[PET-OMat-S+D3(BJ) (machine-learned potential)] Ti3Si4C7 (R3m): C44 = 25.72 GPa, ν_H = 0.336
[r²SCAN] YGaSe₂ (R3̄m), (112̄0) surface plane, 10.1 Å thick film: calculated energy band gap = 0.66 eV
[HSE06] ZrTi₂Nb₆ (C2/m), (100) surface plane, 9.6 Å thick film: N(E) within ~0.2 eV of E_F = 0.961 states/eV per atom
[HISS+SOC] LiAuC₂ (P6̄m2), (112̄0) surface plane, 9.4 Å thick film: E_vac − E_CBM = 4.53 eV
[PBEsol] Mg₂Rh₃In (P4/mmm), point defect Sn_In, on 1 of 4 sublattice sites: ΔE_sub = -0.59 eV
[TM] Pu2ZnGa3 (R-3m): magnetic moment per atom = 1.79 μ_B/atom
[r²SCAN] Sc₆PtBi₂ (P31m), neutral point defect Biᵢ, 27-atom supercell, elemental reference states: defect formation energy = 1.19 eV
[HSE06] GaAl₄P₂Sb₃ (Cm): calculated minimum direct energy gap = 1.641 eV
[MS-B86bl] CaTi2O4 (Cmcm), Sb substituting for Ca, 1 in 6 (remark: doubtful: it includes the strain energy of another functional's geometry): ΔE_sub = 6.73 eV
[PBEsol] Al3Ga5N4P4 (P1) (remark: doubtful: it relaxed to a cell whose proportions differ from the given one's by over 8%): electron effective mass = 0.18 m_0
[LDA] Ga₄AlP₄As (I4̄), neutral point defect Fᵢ, 30-atom supercell, elemental reference states (remark: doubtful: it includes the strain energy of another functional's geometry): defect formation energy = -1.67 eV
[r2SCAN+SOC] HfWSi₂C₄ (P3m1), (112̄0) surface plane, 6.4 Å thick film: vacuum work function = 3.97 eV